First-principles data

Compound  Symmetry  Functional  Minimum interatomic distance [Å]
La4BBrCl4  C2/m  DFT (r2SCAN)  2.675
LaBS3  P2_1/m  hybrid DFT (HSE06)  1.798
InAlBSb3  Cm  DFT (r2SCAN)  2.292
In3AsS3  Cm  hybrid DFT (HSE06)  2.396
ordered PbSe0.4Te0.6  R-3m  hybrid DFT (HSE06)  3.108
La2PdZn  P21/m  DFT (r2SCAN)  2.823
Sc5Co  C2/m  DFT (r2SCAN)  2.612
Tb2Fe2CSi2  C2/m  DFT-PBEsol  1.765